First-principles data

bare (111) face of copper, tricarbonyl(2,3-dimethylbutadiene)ruthenium adsorbed on a full inhibitor layer of ethanol (bound by EtOH → C2H5O* + ½ H2; 4.7 per nm²), less one molecule per cell,, 1.48 nm² supercell, gas pressure 10 Pa / transition-state theory on rev-vdW-DF2//r2SCAN+rVV10 (remark: not checked against measurements; with estimated vibrations) / log10 of the equilibrium fractional coverage by the intact molecule, ignoring reactions (250 °C): -10.1
C dangling bond (backed by three Si) with N in place of the C near the interface of Al2O3 on 4H-SiC(0001), d = 1.1 Å into 4H-SiC, interface 2: Al<sub>2</sub>O<sub>3</sub>/C-face 4H-SiC(000-1) / HISS (remark: one site in one model; not checked against measurements) / passivation reaction energy (negative if exothermic) exchanging atoms with N2 molecules and graphite (Fermi level at mid-gap of 4H-SiC): -3.26 eV
gaseous AlMe2(SiCl3), name: dimethyl(trichlorosilyl)aluminium / ωB97M-V//ωB97X-D3(BJ) / Cl 3p share of the orbital emptied by vertical ionization: 35 % / C 2p share of the orbital emptied by vertical ionization: 16 % / Si 3p share of the orbital emptied by vertical ionization: 16 % / Al 3p share of the orbital emptied by vertical ionization: 14 % / Si 3s share of the orbital emptied by vertical ionization: 8 % / share of the orbital emptied by vertical ionization that lies outside the free atoms' occupied shells: 5 %
solid Ga2(C2H7N2)2(Me)4 (C2H7N2 has SMILES CN(C)[NH-]), molecular crystal, space group P-1, 1 formula unit per primitive cell / r2SCAN+rVV10//rev-vdW-DF2 (remark: the same calculation in rev-vdW-DF2 missed its lab check on differences between like compounds; melting and decomposition are ignored) / log10 of the vapor pressure in Pa (25 °C): -0.9 / log10 of the vapor pressure in Pa (75 °C): 1.6 / log10 of the vapor pressure in Pa (125 °C): 3.5 / sublimation temperature at a vapor pressure of 1 Torr: 361 K
bare (0001) face of ruthenium, reaction [C2H5O]* + Hf(MeCp)2Me(OMe) → Me* + [C2H5O]Hf(MeCp)2(OMe) (Hf(MeCp)2Me(OMe) = methoxo(methyl)bis(methylcyclopentadienyl)hafnium) at a full inhibitor layer of ethanol (bound by EtOH → C2H5O* + ½ H2; 5.7 per nm²), 1.57 nm² supercell, gas pressure 10 Pa / transition-state theory on r2SCAN+rVV10 (remark: not checked against measurements; an unconfirmed saddle; the separated products may be too high; with estimated vibrations) / log10 of the net rate per site in s⁻¹, ignoring competing reactions (150 °C): -18.6 / log10 of the net rate per site in s⁻¹, ignoring competing reactions (250 °C): -15.9 / log10 of the net rate per site in s⁻¹, ignoring competing reactions (350 °C): -14.0
the gas-phase reaction Hf(OtBu)4 + H2O → Hf(OH)(OtBu)3 + tBuOH / PBE0-D3(BJ) / magnitude of the transition state's imaginary frequency: 711 cm-1 / O-H distance in the transition state (breaking bond): 1.264 Å / Hf-O distance in the transition state (breaking bond): 2.168 Å / O-H distance in the transition state (forming bond): 1.149 Å / Hf-O distance in the transition state (forming bond): 2.220 Å
ZrO<sub>2</sub>:Al,Nb (12.5 and 12.5 cat%, respectively) in the monoclinic P21/c phase, cell and ions relaxed to zero stress, single Zr<sub>24</sub>Al<sub>4</sub>Nb<sub>4</sub>O<sub>64</sub> SQS cell / HSE06 hybrid DFT (remark: not checked against measurements) / calculated band gap (counting any defect levels): 4.6 eV
ZnTe (zinc telluride) [F-43m], interstitial copper at an intrinsic stacking fault on the (111) plane, defect charge of +1 / PBEsol on r2SCAN geometries (remark: not checked against measurements) / segregation energy (on the lowest site in the fault, negative if bound, from the side of the polar fault on which the guest's energy is lower): -0.048 eV
amorphous In-Ga-Zn oxide (In:Ga:Zn = 2:1:2), In atom (bonded to 6 O; 3.91 Å from the defect) at an O vacancy holding two H (charge +2; as one H on metal and a hydroxyl; the missing O was bonded to 3 In and 1 Ga; nearest metals Ga at 1.8 Å, In at 2.3 Å, In at 2.5 Å, In at 2.5 Å and Ga at 3.6 Å) / r2SCAN meta-GGA (remark: not checked against measurements; a learned potential made the glass; without the cell's charged background, about 0.2 eV higher per unit of positive charge; with the core hole its sign may differ) / initial-state In 1s binding-energy shift (relative to its element's mean in the defect-free film): -0.48 eV / initial-state In 1s binding-energy shift (relative to the same atom without the defect): 0.07 eV
MoSi<sub>2</sub> (molybdenum disilicide) [I4/mmm], unsupported (110) film with a thickness of 0.68 nm, made, 3 atomic planes, ordered array of 5.6 Cl adatoms per nm² on the upper surface, at 300 K, current flow in the [1-1-1] direction / RPBE on rescaled r2SCAN geometries (remark: not checked against measurements) / ballistic conductance per width: 5.65 G₀/nm / ballistic conductance per cross-sectional area: 0.639 ×10¹⁵ S/m² / ratio to the bulk's ballistic conductance per area: 4.40 / ratio to the bulk's conductivity (at the same constant relaxation time): 2.24 / ratio to the clean film's ballistic conductance (along the same crystal direction): 1.06
diamond cubic silicon, Zn<sub>i</sub>, M<sub>tot</sub> = 0 μ_B at q = +2, M<sub>tot</sub> = 1 μ_B at q = +1 / HSE06 hybrid DFT (remark: such values missed their lab check) / emission width at 0 K (electron capture at charge +2): 0.04 eV / emission width at 0 K (hole capture at charge +1): 0.05 eV
orthorhombic Hf0.5Zr0.5O2 between W(001) electrodes with 6.0 more O per nm², W atom (bonded to 1 O at 1.85 Å and 7 W at 2.66 to 3.20 Å; in the electrode's outer plane that the polarization points away from) in a stack / r2SCAN ΔSCF (remark: atoms' shifts narrowly missed their lab check; one small model of the interface; the stack has a lower, rebuilt form) / core-level W 4f7/2 binding energy (from the Fermi level, calibrated to one measured line): 31.34 eV / core-level W 4f binding-energy shift (relative to the mean line inside the electrode): 0.36 eV
La atom inserted into amorphous SiBCN containing 8% H, lowest-energy site per supercell, averaged over supercells / HSE06 on r2SCAN geometries (remark: not checked against measurements; the glass is a bond-switching model; the guest binds to a flaw of the glass in some cells; this method may prefer other sites; a charge between them is left out, as it didn't stay on the guest) / transition level above valence band (+3/+1): 1.05 eV
C in place of one Si atom in the top plane of the Ru/Si-terminated CsCl-type RuSi(110) surface, C does not stay on-site when relaxed / rev-vdW-DF2 (remark: this method missed its lab check on pure metals) / substitution energy (C taken from gaseous CH4 minus 2 H2, Si returned to solid Si): 4.17 eV / segregation energy (from the like site 4.2 Å deep, negative if this site is favored): 0.16 eV
bare Rh(111), Cl atom (in Cl3Hf; bonded to Hf, and to Rh of the surface; one of 2 alike) of the adsorbed product of the step HfCl4 → HfCl3* + Cl*, coverage 1.01 per nm² / RPBE ΔSCF on r2SCAN+rVV10 geometries (remark: not checked against measurements; the product may have lower forms) / core-level Cl 2p3/2 binding-energy shift (relative to Cl bonded to Hf in gaseous HfCl4, after adding the adsorbate-free surface's work function): -2.28 eV
In-Ga-Zn oxide (amorphous, 1:3:6 metal atomic ratio), Zn atom (bonded to 4 O at 1.89 to 2.12 Å), sample 3, generated by quenching, no defect introduced / HSE06 on r2SCAN geometries (remark: such values missed their lab check; a learned potential made the glass) / quadrupole coupling C_Q of ⁶⁷Zn: 26.0 MHz
polar orthorhombic (Pca21) HfO2 with Sr on 6.25% of the cation sites and compensating vacancies on 3.12% of the O sites, stress-free, one quasi-random Hf30Sr2O62 cell, uniform polarization reversal with the polar and spacer layers swapping roles / r2SCAN meta-GGA (remark: not checked against measurements) / switching barrier: 65.6 meV per formula unit / energy of the reversed state relative to the start, with the dopants left in place: 52.6 meV per formula unit / spontaneous polarization (half the charge switched along c): 41.1 μC/cm²
amorphous InGaZnO4, O atom (bonded to 1 In and 2 Ga; to 1 In and 3 Ga without the defect; 2.06 Å from the defect) at an O vacancy holding two H (charge 0; as two H on metals; the missing O was bonded to 2 Ga and 1 Zn; nearest metals Ga at 1.9 Å, Zn at 2.1 Å, Ga at 2.5 Å, Ga at 3.1 Å and Zn at 3.4 Å) / r2SCAN meta-GGA (remark: such values missed their lab check; a learned potential made the glass; the sign means little, as η is near 1) / quadrupole coupling C_Q of ¹⁷O: 3.67 MHz / field-gradient asymmetry η: 0.97
ScAl [Pm-3m], H trapped at a vacancy of Al, H next to 1 Al and 4 Sc / r2SCAN meta-GGA / shortest H-Al distance: 1.83 Å / shortest H-Sc distance: 2.30 Å / distance of H from the nearest ideal Al site (a vacated one): 1.67 Å
α-cristobalite SiO<sub>2</sub>(101) with single silanols (one OH per surface Si) at 4.9 per nm², reaction O-H* + BCl3 → O-BCl2* + HCl (first ligand exchange), 1.63 nm² slab cell / ωB97M-V//r2SCAN+rVV10 with a CCSD(T) cluster correction (remark: not checked against measurements; other bonds change too) / reaction energy (from the separated reactants to the separated products): -0.69 eV / reaction energy (from the separated reactants to the adsorbed products, before desorption): -1.05 eV / desorption energy of the gaseous product: 0.36 eV
freestanding (011)-oriented HfO<sub>2</sub> thin film 8 cation layers thick, cut from the ferroelectric orthorhombic Pca2_1 phase, 1 by 2 cell, polar axis c, positive face takes up 1 OH⁻ and negative face an equal number of H⁺ per 74 Å² cell / r2SCAN+rVV10 (remark: not checked against measurements) / spacing between cation layers 7 and 8 (counted from the polarization's positive face): 1.547 Å
splitting of SiH<sub>3</sub>CH<sub>3</sub>* into CH<sub>3</sub>* and SiH<sub>3</sub>* on the NiSi<sub>2</sub>(111) surface with silicon as the outermost layer / RPBE//rev-vdW-DF2 (remark: the reactant is unbound in this method, so this means little) / activation barrier from the adsorbed reactant: 1.82 eV
Hf<sub>0.5</sub>Zr<sub>0.5</sub>O<sub>2</sub> in the antipolar Pbca structure, dual-substituted on the cation sublattice with 3.12% In and 3.12% Ta, cell and ions relaxed to zero stress, single Hf<sub>15</sub>Zr<sub>15</sub>InTaO<sub>64</sub> SQS cell / DFT-LDA (remark: not checked against measurements) / shortest edge of the pseudocubic cell: 4.966 Å / middle edge of the pseudocubic cell: 5.016 Å / longest edge of the pseudocubic cell: 5.191 Å
gaseous Ru(C2H4)⁻, doublet, anion of: (ethylene)ruthenium / ωB97X-D3(BJ) / Hirshfeld charge on the Ru atom: -0.49 e / Hirshfeld charge on the ethylene ligand: -0.51 e / Hirshfeld spin population on the Ru atom: 1.05 / Hirshfeld spin population on the ethylene ligand: -0.05
alpha-alumina [R-3c], Cl<sub>O</sub>-H<sub>i</sub> pair, charge +1, spin 1/2, about C1 symmetry, nucleus: O with 4 Al at 1.78 to 1.97 Å, 2.09 Å from the atom with the most spin / HSE06 hybrid DFT (remark: this charge is never the stable one) / net p spin on the atom (in its PAW sphere): 0.041 electrons
In-Ga-Zn oxide (amorphous, 3:1:2 metal atomic ratio), In atom (bonded to 5 O and 1 H; to 6 O without the defect; 2.20 Å from the defect) at an O vacancy holding one H (charge +1; as H on metal; the missing O was bonded to 3 In; nearest metals In at 2.0 Å, In at 2.0 Å, In at 2.2 Å, Ga at 3.5 Å and Zn at 3.7 Å) / r2SCAN meta-GGA (remark: not checked against measurements; a learned potential made the glass; without the cell's charged background, about 0.2 eV higher per unit of positive charge; with the core hole its sign may differ) / initial-state In 1s binding-energy shift (relative to its element's mean in the defect-free film): 0.73 eV / initial-state In 1s binding-energy shift (relative to the same atom without the defect): 0.67 eV
first transition state of Ge-Si bond breaking in the wet etching of SiGe by aqueous HF<sub>2</sub>⁻ (cluster model Ge(OH)<sub>2</sub>F-SiH<sub>3</sub>), 3 further explicit waters, etchant at 1 mol/L, associative path; at this point: Ge-F forms and H transfer / ωB97M-V/SMD//B3LYP-D4 / Ge-Si Wiberg bond order (bond to the leaving group): 0.90 / intrinsic atomic orbital charge on the central Ge: 1.38 e / intrinsic atomic orbital charge on the leaving Si: 0.42 e / Ge-F Wiberg bond order (forming bond): 0.05
cation-codoped polar orthorhombic ZrO<sub>2</sub> containing Y (3.12% of cation sites) and V (3.12% of cation sites), cell and ions relaxed to zero stress, single Zr<sub>30</sub>YVO<sub>64</sub> SQS cell / r2SCAN+rVV10 / effective coordination number of Y: 6.8 / mean bond length of Y: 2.261 Å / effective coordination number of Zr: 6.6 / mean bond length of Zr: 2.141 Å / effective coordination number of V: 4.8 / mean bond length of V: 1.845 Å
antipolar orthorhombic (Pbca) Hf0.5Zr0.5O2 with Y on 3.12% of the cation sites, Ga on 3.12% of the cation sites and compensating vacancies on 1.56% of the O sites, stress-free, one quasi-random Hf15Zr15YGaO63 cell / r2SCAN+rVV10 (remark: not checked against measurements) / energy relative to the polar Pca21 phase: -14.3 meV per formula unit
otherwise clean Si(001)-(2×1) with one subsurface Ga atom directly below the reaction site, reaction Cl* + H* → HCl(g) (recombinative desorption) at neighbouring atoms of two dimers in one row (Si-Cl and Si-H), 2.36 nm² slab cell / r2SCAN+rVV10 (remark: not checked against measurements) / reaction energy (to the separated products): 2.76 eV
In-Ga-Zn oxide (amorphous, 4:2:3 metal atomic ratio), O atom (bonded to 1 In and 2 Ga at 1.87 to 2.09 Å), sample 4, generated by quenching, no defect introduced / r2SCAN meta-GGA (remark: such values missed their lab check; a learned potential made the glass) / quadrupole coupling C_Q of ¹⁷O: 4.38 MHz / field-gradient asymmetry η: 0.47
interstitial H in amorphous In-Ga-Zn oxide (In:Ga:Zn = 4:1:1), 174-atom sample no. 5 / HSE06 (relaxed in HSE06) + transition-state theory with r2SCAN prefactors (remark: a learned potential made the glass; the activation energy is too high, to judge by measurements) / log10 of the defect's diffusivity in cm²/s (charge +1, at 100 °C): -19.7 / log10 of the defect's diffusivity in cm²/s (charge +1, at 200 °C): -16.0 / log10 of the defect's diffusivity in cm²/s (charge +1, at 300 °C): -13.6 / log10 of the defect's diffusivity in cm²/s (charge +1, at 400 °C): -11.9